{"formula": "monoclinic AlInNa2S2Se2", "sg": "C2, No. 5", "xc": "r2SCAN+SOC", "reciprocal of the direction-averaged inverse hole effective mass [m0]": 0.700, "ΔE_mix vs. I-4 Na2InAlSe4 and I-4 Na2InAlS4 [meV atom⁻¹]": 2.438}
{"formula": "Cs2NaLiZn2O4", "sg": "Cm", "xc": "HSE06", "theoretical lowest direct bandgap [eV]": 3.522}
{"formula": "trigonal In7Sn2", "sg": "P-31m, No. 162", "case": "ε_biax = -0.8% in the (11-20) plane", "xc": "r2SCAN+SOC", "volume per atom [Å3/atom]": 26.3}
{"formula": "Zr6CSb", "sg": "R-3", "case": "on the lattice of Ti6CSb", "xc": "PBEsol", "phonon-limited in-plane resistivity ρab at 300 K [μΩ-cm]": 82.88, "phonon-induced electrical resistivity in the c direction at 300 K [μΩ-cm]": 66.49, "λ": 0.643, "electronic mean free path ℓ at 300 K [nm]": 2.256}
{"formula": "monoclinic BiIn4O12Sb3", "sg": "Pm, No. 6", "xc": "r2SCAN", "highest zone-center phonon frequency of the computed cell [cm⁻¹]": 594.3, "ΔE_mix vs. Pnma BiInO3 and Pnma SbInO3 [meV atom⁻¹]": 3.649}
{"formula": "Ca2PtN2", "sg": "I4/mmm", "xc": "PBEsol", "enthalpy of formation [eV atom⁻¹]": -0.76}
{"formula": "monoclinic AlBiS2", "sg": "P2/c, No. 13", "xc": "optB86b-vdW", "DOS within ~0.2 eV of EF [states/eV per atom]": 0.116}
{"formula": "tetragonal SSeZn2", "sg": "P-4m2, No. 115", "case": "under biaxial strain of +2.4% in the (001) plane, other dimensions fixed", "xc": "r2SCAN", "mean distance to the closest neighbouring atom [Å]": 2.422, "minimum first-shell distance around S [Å]": 2.390, "longest center-to-vertex distance in the S coordination polyhedron [Å]": 2.391}
{"formula": "rhombohedral Cd5SSeTe3", "sg": "R3m, No. 160", "case": "-0.8% [0001] uniaxial strain", "xc": "DD-r2SCANH", "theoretical band-gap energy [eV]": 1.34}
{"formula": "TiAuIn2", "sg": "P4/mmm", "case": "-3.6% uniaxial strain along [001], other dimensions held", "xc": "HSE06", "theoretical band-gap energy [eV]": 0.00}
{"formula": "hexagonal CSiTa2", "sg": "P6_3/mmc, No. 194", "xc": "HSE06", "C33 [GPa]": 391.1, "C44 [GPa]": 224.0, "ν_VRH": 0.281, "polycrystalline longitudinal sound velocity [km/s]": 5.770, "vt (polycrystal) [km/s]": 3.184, "elastic Debye temperature θD [K]": 442.1}
{"formula": "tetragonal Cu2GaInSe4", "sg": "I-4, No. 82", "xc": "r2SCAN", "vt (polycrystal) [km/s]": 2.194, "elastic Debye temperature θD [K]": 256.3}